WC gives Ca$_6$SeS$_5$ (P-62m) a CBM effective mass of 0.50 m_0.
B1WC gives ScAlPAs (R3m) ((11-20)-plane biaxial strain: +1%, cell clamped out of plane) a calculated VBM–CBM gap of 1.66 eV.
LDA predicts that the lutetium lead oxide Lu$_6$Pb$_3$O$_2$ (I4/mmm) (keeping the La$_6$Pb$_3$O$_2$ lattice) (remark: doubtful: a control may not isolate what it is meant to, or may not be quite as described) has a near-Fermi-level density of states (DOS, window half-width ≈ 0.4 eV) of 0.550 states/eV per atom.
optB86b-vdW+U predicts that the vanadium tin oxide VSn$_3$O$_8$ (Immm) has a largest atomic spin magnetic moment of 1.038 Bohr magnetons.
GGA-PBEsol gives Fr$_3$OI (P6$_3$/mmc) a VRH shear modulus G of 5.67 GPa, a modulus of elasticity (Hill average) of 14.51 GPa, a C$_{11}$ of 20.92 GPa, a C$_{12}$ of 6.96 GPa, a C$_{13}$ of 3.69 GPa and a C$_{33}$ of 29.15 GPa.
TPSS predicts that SrCaRh$_3$Mg intermetallic (R3m) (remark: doubtful: it includes the strain energy of another functional's geometry) has an energy relative to the composition-weighted average of Ca$_2$Rh$_3$Mg and Sr$_2$Rh$_3$Mg in their R-3m forms of 8.038 meV/atom.
r²SCAN gives CaAuLi (Imm2) (at 4.5 GPa) (remark: without LO-TO splitting) a highest optical phonon frequency at Γ of 405 cm⁻¹.
GGA-PBEsol gives Hf3Zr (Pmm2) a near-Fermi-level density of states (DOS, window half-width ≈ 0.2 eV) of 0.877 states/eV per atom, an average band velocity magnitude at E$_F$ of 3.185 10⁵ m/s, a VRH shear modulus G of 51.39 GPa, a modulus of elasticity (Hill average) of 133.4 GPa, an orientationally averaged unscreened plasma frequency of 3.986 eV and a ⟨ρλ⟩ (orientational average) of 14.66 10⁻¹⁶ Ω m².
DD-r2SCANH predicts that AlScIn2N4 (C2/m) has a calculated VBM–CBM gap of 2.91 eV.
GGA-PBEsol predicts that SrPdCd$_4$ intermetallic (P-6m2) (keeping the SrPdAg$_4$ lattice) has a c-axis resistivity scaling figure of merit (ρ$_{0λ}$) of 8.731 10⁻¹⁶ Ω m².
r²SCAN predicts that cubic SrTiO3 (Pm-3m) (+3.38% shear strain between [110] and [001]) has an average nearest-neighbor distance ⟨d$_{NN}$⟩ of 2.109 Å, a shortest Ti–neighbor distance in the first coordination shell of 1.954 Å and a maximum distance from Ti to its first-shell neighbors of 1.954 Å.
r²SCAN predicts that HfGaAl intermetallic (P4/nmm) has a volume per atom of 17.3 Å³ per atom.
LDA gives Nb$_4$CN$_3$ (P-3m1) a near-Fermi-level density of states (DOS, window half-width ≈ 0.2 eV) of 0.310 states/eV per atom.
rVV10 gives the molybdenum sulfide MoS$_2$ (P6$_3$mc) a near-Fermi-level density of states (DOS, window half-width ≈ 0.2 eV) of 0.440 states/eV per atom.
GGA-PBEsol gives the cesium sodium bismuth bromide CsNa$_2$BiBr$_6$ (R3) (biaxially strained by +1.2% in the (0001) plane) (remark: without LO-TO splitting) a highest optical phonon frequency at Γ of 164 cm⁻¹.
PET-MAD-S 1.6 (machine-learned potential) predicts that AgCuAl (Ama2) has a frequency of the lowest Γ-point optical mode (negative values denote imaginary frequencies) of 81.22 cm⁻¹.